Calculated properties

Compound; Space group; Case; Method; Remark; Result
diffusion of N along the fcc Rh Σ5 (310)[001] symmetric tilt GB; -; -; DFT-PBEsol; the same calculation in r2SCAN missed its lab check; relative stability of substitutional N (energy above the lowest-energy N state there) 1.63 eV
amorphous Ga-Zn oxide (Ga:Zn = 2:1); -; "Ga atom (bonded to 4 O; 3.56 Å from the defect) at an O vacancy holding one H (charge +1; as H on metal; the missing O was bonded to 2 Ga and 1 Zn; nearest metals Ga at 1.6 Å, Zn at 2.4 Å, Ga at 2.4 Å, Ga at 3.1 Å and Ga at 3.1 Å)"; HSE06 on r2SCAN geometries; "such values missed their lab check; a learned potential made the glass"; ⁷¹Ga quadrupolar coupling constant C_Q 26.7 MHz
gaseous Ir(NMe2); -; name: (dimethylamido)iridium; binary-encounter-Bethe (BEB) theory on G0W0 levels//ωB97X-D3(BJ); not checked against measurements; "total electron-impact ionization cross section at 8 eV 0.173 Å²; total electron-impact ionization cross section at 10 eV 1.41 Å²; total electron-impact ionization cross section at 12 eV 2.88 Å²; total electron-impact ionization cross section at 15 eV 5.05 Å²; total electron-impact ionization cross section at 20 eV 8.68 Å²; total electron-impact ionization cross section at 30 eV 13.4 Å²"
an O vacancy near the interface of amorphous SiO2 on monolayer MoS2; -; 3.2 Å into the amorphous SiO2 from interface 1, total charge +1, reaction: Si-H-Si → Si-Si + H on a nearby anion; HISS + transition-state theory with a kT/h prefactor; "one path at one site in one model; the products have a lower arrangement; not checked against measurements"; "log10(k_rev/s⁻¹) with zero-point energy correction at 125 °C -10.6; log10(k_rev/s⁻¹) with zero-point energy correction at 400 °C -0.7"
amorphous In-Ga-Zn oxide (In:Ga:Zn = 1:1:4); -; O atom (neighbours Zn at 1.92 Å (which has 4 O), In at 2.10 Å (4 O), In at 2.14 Å (5 O), Zn at 2.27 Å (5 O)), defect-free, quenched sample 5, 1 eV broadening, energy scale calibrated to ZnO's measured peak; r2SCAN with half a core hole; "such values missed their lab check; a learned potential made the glass"; "O K-edge absorption onset at a cross section of 0.25 Mb 531.57 eV; center of gravity of the O K-edge absorption from 528 to 548 eV 538.49 eV; oxygen K-edge absorption peak energy (1st of 4 peaks) 533.0 eV; energy of the 2nd of 4 maxima in the oxygen K-edge X-ray absorption spectrum 535.7 eV; O K-edge XANES peak position (peak 3 of 4) 540.9 eV; position of the 4th of 4 absorption peaks at the O K edge 545.5 eV"
amorphous In-Ga-Zn oxide (In:Ga:Zn = 2:1:1); -; "Ga atom (bonded to 5 O; 2.57 Å from the defect) at interstitial H (charge +1; as a hydroxyl; nearest metals Ga at 2.4 Å, Ga at 2.6 Å, Ga at 2.8 Å, In at 3.1 Å and Zn at 3.1 Å)"; DFT-r2SCAN; "not checked against measurements; a learned potential made the glass; without the cell's charged background, about 0.2 eV higher per unit of positive charge; with the core hole its sign may differ"; "initial-state gallium 1s core-electron binding energy minus its mean value in the film without defects 0.14 eV; defect-induced initial-state shift in the Ga 1s binding energy of the same atom 0.01 eV"
gaseous RhO; -; name: rhodium monoxide; binary-encounter-Bethe (BEB) theory on G0W0 levels//ωB97X-D3(BJ); not checked against measurements; "total electron-impact ionization cross section at 70 eV 8.54 Å²; total electron-impact ionization cross section at 100 eV 8.46 Å²; total electron-impact ionization cross section at 200 eV 7.04 Å²; total electron-impact ionization cross section at 500 eV 4.33 Å²; total electron-impact ionization cross section at 1000 eV 2.67 Å²"
TiB2; P6/mmm; AlB2-type structure, in shear on (0001) along [1-100], other stresses relaxed; DFT-r2SCAN; -; "strain normal to the shear plane at 1.4% shear strain 0.0 %; strain normal to the shear plane at 3.5% shear strain 0.1 %; strain normal to the shear plane at 7% shear strain 0.6 %; strain normal to the shear plane at 10.5% shear strain 1.3 %; strain normal to the shear plane at 14% shear strain 2.4 %; strain normal to the shear plane at 17.5% shear strain 3.6 %"
surface reaction CH₃CH₂I_ads → C₂H₅_ads + I_ads on Ir(111) with 11.6 × 10¹⁴ cm⁻² of preadsorbed F; -; supercell area of 1.03 nm²; rev-vdW-DF2; this method missed its lab check on clean surfaces' barriers; "forward activation barrier from the adsorbed reactant 0.43 eV; E_a of the reverse step, with the products adsorbed apart as the reference 1.65 eV; transition-state energy relative to that on the clean surface, both referenced to the gas phase -0.99 eV"
pristine platinum (111) substrate; -; O atom (bonded to H and C) of intact adsorbed HCOOH, surface coverage 0.94 nm⁻²; PBEsol ΔSCF on r2SCAN+rVV10 geometries; -; BE(O 1s) relative to the Fermi edge with single-line experimental calibration 532.97 eV
amorphous LaAlO₃ with one added Ca atom; -; net charge +2, Fermi energy at midgap, cell average over ground-state sites; r2SCAN+rVV10 on r2SCAN geometries; "not checked against measurements; a learned potential made the glass"; "E_sol (ref. bulk Ca) -3.49 eV; dissolution energy with respect to a free Ca atom -5.73 eV"
YAG (yttrium aluminum garnet); -; Li-for-Al substitution, substitutional on Wyckoff letter d (multiplicity 24), surrounded by 4 oxygen atoms averaging 1.77 Å away; DD-RSH-CAM; -; "nearest-neighbor Li-O distance (charge state +3) 1.77 angstrom; displacement of Li from the lattice site in charge state +3 1.48 angstrom; nearest-neighbor Li-O distance (charge state +2) 1.74 angstrom; displacement of Li from the lattice site in charge state +2 1.23 angstrom; nearest-neighbor Li-O distance (charge state +1) 1.75 angstrom; displacement of Li from the lattice site in charge state +1 0.75 angstrom"
β-silicon nitride; -; Hf-for-Si substitution adjacent to a Mg-for-Si substitution, charge -1, spin 1/2, about Cs symmetry, nucleus: Mg with 4 N at 1.90 to 2.01 Å, part of the defect, 2.01 Å from the atom with the most spin; r2SCAN on HSE06 geometries; the isotropic part lacks core polarization; "isotropic HFCC of magnesium-25 2.60 MHz; axial component b of the ²⁵Mg hyperfine tensor (A_∥ = A_iso + 2b) -0.15 MHz"
second intermediate in the aqueous cleavage of the Si-N bond of Si(NH2)2(OH)-NH2 (a cluster model of silicon nitride) by HF with H3PO4; -; "3 further explicit waters, etchant at 1 mol/L, its parts already together, associative path; at this point: adduct"; ωB97M-V/SMD//B3LYP-D4; -; "Wiberg bond order between the central Si and the leaving N 0.42; IAO-derived charge of the silicon center 1.82 e; intrinsic atomic orbital (IAO) charge of the departing nitrogen -0.78 e; bond order (Wiberg) of the new Si–F linkage 0.49"
an N dangling bond (backed by three Si) near the interface of Si3N4 on Si(111); -; 5.2 Å into the amorphous Si3N4 from interface 1, total charge 0, reaction: N-H → bare N + H on a nearby anion; r2SCAN + transition-state theory with a kT/h prefactor; "one path at one site in one model; not checked against measurements"; "common logarithm of the forward rate coefficient in s⁻¹, with zero-point correction, at 125 °C 5.2; common logarithm of the forward rate coefficient in s⁻¹, with zero-point correction, at 400 °C 8.6; log10(k_rev/s⁻¹) with zero-point energy correction at 125 °C 8.6; log10(k_rev/s⁻¹) with zero-point energy correction at 400 °C 10.6"
O monovacancy close to the am-Al₂O₃/beta-Ga₂O₃(2̄01) heterointerface; -; 3.1 Å into the amorphous Al2O3 from interface 1, total charge +2, reaction: H in the O vacancy + H on a nearby anion → the vacancy + H2; HISS; "one path at one site in one model; not checked against measurements"; "forward reaction barrier 0.18 eV; activation energy of the reverse reaction 0.24 eV; ΔE_rxn -0.06 eV"
one adsorbed Sn atom on the bare (110) surface of RuAl; -; -; rev-vdW-DF2; -; "closest Ru separation at the diffusion saddle point (lowest-barrier hop) 2.58 angstrom; perpendicular height at the transition state for the most favourable hop, referenced to the clean surface's highest atom 2.30 angstrom; Bader charge at the saddle point for the most favorable hop 0.25 e; adatom spin moment magnitude (Hirshfeld) at the lowest-barrier hopping saddle point 0.00 μB"
gas-phase reaction ZrCl3(OPh) → ZrCl3 + OPh; -; -; a collision-limit estimate on CCSD(T)//PBE0-D3(BJ); not checked against measurements; "log10 of the upper-bound first-order rate constant (s⁻¹) in the high-pressure limit at 200 °C -26.9; log10 of the upper-bound first-order rate constant (s⁻¹) in the high-pressure limit at 300 °C -18.9; log10 of the upper-bound first-order rate constant (s⁻¹) in the high-pressure limit at 400 °C -13.3"
MoC (molybdenum monocarbide); No. 187; vacancy-mediated In diffusion, C-substitutional, in a pair with V_C, rich limits at Δμ_i = 0 or zero vacancy formation energy, whichever is reached first, without other compounds; PBEsol on r2SCAN geometries; "the same calculation in r2SCAN missed its lab check; an upper bound; diffusion in real samples may be far faster"; "Mo-rich activation energy for diffusion via equilibrium vacancies 3.76 eV; C-rich activation energy for diffusion via equilibrium vacancies 4.21 eV"
cubic yttrium(III) oxide; No. 206; H interstitial, μ_tot(q = 0) = 1 μB, μ_tot(q = -1) = 0 μB, q = 0 in a metastable atomic configuration; DD-r2SCAN; "one charge is never the lowest (negative U); such values missed their lab check"; FWHM at 0 K of the luminescence from electron capture by a centre of charge 0 0.61 eV
GaAs (gallium(III) arsenide); -; O-for-As substitution adjacent to a Te-for-As substitution, charge +1, spin 1/2, about C1 symmetry, nucleus: As with 4 Ga at 2.44 to 2.46 Å, 2.46 Å from the atom with the most spin; PBEsol on HSE06 geometries; this charge is never the stable one; "⁷⁵As nuclear quadrupole coupling constant 23.3 MHz; N↑ − N↓ in the atom's Voronoi cell 0.043 electrons"
(101) surface of α-cristobalite SiO₂ with 4.9 Q³ silanols/nm²; -; "band of the O-H stretch of weakly hydrogen-bonded OH bonded to Si (the higher in wavenumber of 2 such; 2 modes per cell) at the reacting site before the step O-H* + BCl3 → O-BCl2* + HCl, 1.6 nm² surface cell"; r2SCAN+rVV10; such values missed their lab check in r2SCAN+rVV10; "harmonic band position averaged over modes with intensities as weights 3773 cm^-1; vibrational wavenumber in the harmonic approximation with hydrogen exchanged for deuterium 2747 cm^-1"
reaction of adsorbed MoBr₄ with adsorbed SiH₃ to adsorbed MoBr₃ and adsorbed SiH₃Br on Si-terminated hexagonal MoSi₂(101̄1); -; -; r2SCAN+rVV10//rev-vdW-DF2; "the same calculation in rev-vdW-DF2 missed its lab check; the surface itself rearranges; the path's real top is probably higher; only an estimate, as no saddle converged; further bonds break past the saddle"; barrier height from the separately adsorbed reactants 0.84 eV
Cl-covered Ge(001)-2×1; -; reaction GeH2(g) + Cl* → GeH2Cl* (insertion in a surface bond) at a surface Sn atom next to Ge, 2.56 nm² cell; HSE06-D3(BJ)//r2SCAN+rVV10; not checked against measurements; "adsorption energy before reaction (negative if bound) -1.46 eV; overall reaction energy, from the separated reactants to the product -2.38 eV"
VSi2; P6222; S migration by the interstitial mechanism, on the way S takes a site of Si and pushes that atom out; RPBE on rescaled r2SCAN geometries; "not checked against measurements; an unconverged hop may be higher; reaching this path from the most stable site may cost more"; "E_m (3D diffusion, without ZPE) 0.60 eV; energy barrier to diffusion in 3D with zero-point vibrational energy from r2SCAN 0.59 eV"
Fe (iron); No. 229; Ta solute substituting for Fe at the edge dislocation with Burgers vector 1/2⟨111⟩, dislocation with b = 1/2⟨111⟩ lying along ⟨112⟩ in the (110) slip plane, defect–image distance 7.0 Å along the line; RPBE; -; "nearest-neighbor distance of Ta at the dislocation core 2.54 angstrom; net charge of Ta at the dislocation core from Löwdin population analysis -0.14 e; core-centre distance of the minimum-energy site 1.5 angstrom; excess Voronoi volume of the lowest-energy site, evaluated in the undecorated dislocation core 16.6 %"
heterostructure of SiO₂ on 4H-SiC with (11̄00) substrate orientation; -; "Si atom (bonded to 1 O at 1.76 Å and 3 C at 1.81 Å; 0.0 Å from the defect's centre; 0.6 Å into the 4H-SiC from the interface) at a Si dangling bond (backed by three C) (charge +1; 0.6 Å into the 4H-SiC from the interface) in a stack"; PBEsol ΔSCF on HSE06 geometries; "atoms' shifts narrowly missed their lab check; one small model of the interface; the frozen core made Si's shifts 12% too large in test molecules"; "Si 2p core-level shift (CLS) referenced to the average binding energy inside the 4H-SiC with the defect absent 1.54 eV; Si 2p binding energy shift due to initial-state effects, relative to the line averaged over the 4H-SiC interior before the defect is introduced 1.37 eV; screening contribution to the Si 2p binding-energy shift, referenced to the average peak position inside the 4H-SiC without the defect 0.17 eV"
inward migration of O at the ScSi(010) surface with Sc termination; -; c < a < b setting, O overlayer of 5.2 nm⁻² (3/cell), least-bound adatom moving from its lowest-energy surface site to its lowest-energy site at depth ≤ 2.15 Å, the rest remaining on the surface; BEEF-vdW + harmonic transition-state theory on rescaled rev-vdW-DF2 geometries and vibrations; not checked against measurements; "decadic logarithm of the 200 °C rate coefficient in s⁻¹ 1.2; decadic logarithm of the 300 °C rate coefficient in s⁻¹ 3.3; decadic logarithm of the 400 °C rate coefficient in s⁻¹ 4.7"
cubic Sc2O3; Ia-3; interstitial Ta, with the pure elements as reservoirs; rev-vdW-DF2 with HSE06 band edges; "a lower state may be missing; an unsure finite-size correction; not checked against measurements"; "energy of defect formation with the Fermi level at the gap centre 3.23 eV; equilibrium charge state for a mid-gap Fermi level 4 e"
NbAl₃ (niobium trialuminide); No. 139; vacancy-mediated Pd diffusion, substitutional on the Al site, paired with V_Al; PBEsol on r2SCAN geometries; "not checked against measurements; activation energies built on it missed their lab check"; "E_m in the (001) plane 1.97 eV; upper bound on the 3D migration barrier 2.05 eV; E_saddle,max (solute hops) − E_min (solute–vacancy pair) 1.98 eV"
gas-phase ligand exchange Pt(CH3)2(cod) + SiH3N(CH3)2 → Pt(N(CH3)2)(CH3)(cod) + SiH3CH3; -; cod: 1,5-cyclooctadiene; ωB97M-V//ωB97X-D3(BJ); not checked against measurements; "Δ_rH(298 K) 52.5 kJ/mol; free enthalpy of reaction Δ_rG at 100 °C and 1 bar 63.7 kJ/mol; free enthalpy of reaction Δ_rG at 200 °C and 1 bar 66.9 kJ/mol; free enthalpy of reaction Δ_rG at 300 °C and 1 bar 70.1 kJ/mol; free enthalpy of reaction Δ_rG at 400 °C and 1 bar 73.3 kJ/mol"
HfO2; Pca21; Si on Hf's site next to interstitial O, charge -2, at a 3-fold site of O, C1 symmetry, local vibrational mode: the highest of 3 found about its light atoms, mainly a stretch of Si-O; DFT-r2SCAN; its lab check passed, but had no case like this; "Δω_harm (²⁸Si→³⁰Si at defect Si) -5.9 cm^-1; Δω_harm (¹⁶O → ¹⁸O at the defect O) -19.6 cm^-1"